Calculated properties

formula  space group  theory  result
Rh$_2$YP  Cmcm  r2SCAN meta-GGA  elastic constant (C44) 68.1 GPa; elastic constant (C55) 108 GPa; elastic constant (C66) 48.4 GPa
Ti$_2$Sc$_2$N$_3$  C2/m  r2SCAN meta-GGA  elastic constant (C44) 152 GPa; elastic constant (C55) 130 GPa; elastic constant (C66) 141 GPa; elastic constant (C15) 46.3 GPa; elastic constant (C25) -4.5 GPa; elastic constant (C35) 6.6 GPa
Ca$_8$As$_5$I  I$\bar{4}$  r²SCAN+rVV10  elastic constant (C11) 92.5 GPa; elastic constant (C12) 21.7 GPa; elastic constant (C13) 20.0 GPa; elastic constant (C33) 102 GPa; elastic constant (C44) 26.9 GPa; elastic constant (C66) 22.2 GPa
RhEu$_3$  Pnma  r2SCAN meta-GGA  elastic constant (C11) 56.7 GPa; elastic constant (C12) 25.7 GPa; elastic constant (C13) 23.5 GPa; elastic constant (C22) 44.8 GPa; elastic constant (C23) 18.0 GPa; elastic constant (C33) 43.9 GPa